{"formula": "ZrCoGe", "sg": "P4/nmm", "case": "(100) slab, 9.5 Å thick film", "xc": "MS0", "electron work function [eV]": 3.72}